When Sc3Y2Ga2N7 [R3m] (+1.2% biaxial strain in the (0001) plane) is calculated with PBEsol, the hole mass (harmonic mean over directions) is 0.529 m_e, the energy relative to the unstrained cell is 4.309 meV/atom and the mean in-plane stress, positive in tension is 5.076 GPa. We ran r2SCAN on trigonal Li2GeF6 [P321] (remark: doubtful) and found that its hole mass (harmonic mean over directions) is 5.633 m_e. When rhombohedral ZnAl4As4S [R3m] (-2.4% biaxial strain in the (0001) plane) is calculated with LDA, the hole mass (harmonic mean over directions) is 0.293 m_e. We ran rVV10 on C10H10Cl2HgN6O2 [P-1] (at 6 GPa) and found that its hole mass (harmonic mean over directions) is 1.498 m_e. When cubic Cs3SO4H [P-43m] (+1% uniaxial strain along [111]) is calculated with PBEsol, the hole mass (harmonic mean over directions) is 0.505 m_e, the energy relative to the unstrained cell is 0.133 meV/atom and the uniaxial stress, positive in tension is 0.278 GPa. We ran PBEsol on tetragonal Li2SrGeSe4 [I-42m] (at 1 GPa) and found that its hole mass (harmonic mean over directions) is 0.557 m_e and its median energy of the optical transitions is 5.166 eV. We ran HSE12s+SOC on orthorhombic CH4N2Se [P21212] (remark: doubtful) and found that its hole mass (harmonic mean over directions) is 1.238 m_e. We ran PBEsol on CsGaTe2 [Ama2] and found that its hole mass (harmonic mean over directions) is 0.565 m_e. When rhombohedral CaS2C2O6H6 [R-3] is calculated with r2SCAN+D3(BJ) (remark: doubtful), the hole mass (harmonic mean over directions) is 7.144 m_e. We ran PBEsol on monoclinic PbSr4O5 (lead strontium oxide) [C2/m] (remark: doubtful) and found that its hole mass (harmonic mean over directions) is 3.504 m_e. We ran v2-sregTM on Cs2BaCd2S4 [C2/m] (remark: doubtful) and found that its hole mass (harmonic mean over directions) is 1.109 m_e. We ran PBEsol on Hg2CrAl3O8 [R-3m] (remark: doubtful) and found that its hole mass (harmonic mean over directions) is 5.858 m_e. We ran r2SCAN+SOC on hexagonal KLuTe2 (potassium lutetium telluride) [P63/mmc] and found that its hole mass (harmonic mean over directions) is 0.341 m_e. We ran r2SCAN on monoclinic Ag3LaGa2O6 (silver lanthanum gallium oxide) [C2/m] (remark: doubtful) and found that its hole mass (harmonic mean over directions) is 1.486 m_e. We ran rev-vdW-DF2 on trigonal InGa3P4 (indium gallium phosphide) [P3m1] (-1% biaxial strain in the (10-10) plane) and found that its hole mass (harmonic mean over directions) is 0.260 m_e, its energy relative to the unstrained cell is 2.335 meV/atom and its mean in-plane stress, positive in tension is -1.654 GPa. We ran MVS on titanite-type CaGe2O5 [C2/c] (at 16 GPa) and found that its hole mass (harmonic mean over directions) is 2.657 m_e. We ran r2SCAN on Mg2TiGeO6 [C2/m] and found that its hole mass (harmonic mean over directions) is 1.012 m_e. When rhombohedral AlSiSbN4 [R3] is calculated with PBEsol, the hole mass (harmonic mean over directions) is 1.613 m_e. We ran PBEsol on α-Zn3P2 [P42/nmc] (remark: doubtful: the gap is so narrow that the bands may be inverted) and found that its hole mass (harmonic mean over directions) is 0.201 m_e. We ran PBEsol on In2C3N6 [C2/m] (remark: doubtful) and found that its hole mass (harmonic mean over directions) is 2.596 m_e. We ran LAK on rhombohedral SrLa2TiO6 (strontium lanthanum titanium oxide) [R-3] (on the lattice of SrLa2SnO6) and found that its hole mass (harmonic mean over directions) is 1.703 m_e. When rhombohedral SrZnO2 (strontium zinc oxide) [R-3m] (-1% biaxial strain in the (10-10) plane) is calculated with PBEsol, the hole mass (harmonic mean over directions) is 1.333 m_e, the energy relative to the unstrained cell is 1.743 meV/atom and the mean in-plane stress, positive in tension is -1.413 GPa. When rhombohedral C6H12N3OP [R3m] (at 8 GPa) is calculated with PBEsol+D3(BJ), the hole mass (harmonic mean over directions) is 1.796 m_e. We ran HSE06+D3(BJ) on oxammite (C2H10N2O5) (remark: doubtful) and found that its hole mass (harmonic mean over directions) is 4.702 m_e.